Simulation summary

β1-Ni3Si, point defect Ru_{Ni}, substituted fraction x = 1/24 by DFT-PBEsol => density of states within about 0.4 eV of the Fermi level 0.739 states/eV per atom
Co4WTi (P-6m2, #187) by r²SCAN+rVV10 => density of states within about 0.4 eV of the Fermi level 1.121 states/eV per atom, spin polarisation near the Fermi level -27.92 %, largest spin moment on one atom 1.768 μB
Ni3N (P6322), Sn substituting for Ni, 1 in 18 by BEEF-vdW => density of states within about 0.4 eV of the Fermi level 0.586 states/eV per atom
Fe8TiY3 (Cm, #8), point defect Zn_{Fe} (site 2 of 4), substituted fraction x = 1/24 by DFT-PBEsol (remark: doubtful) => density of states within about 0.4 eV of the Fermi level 0.942 states/eV per atom, spin polarisation near the Fermi level -13.19 %, net spin moment of the cell 32.27 μB, largest spin moment on one atom 1.824 μB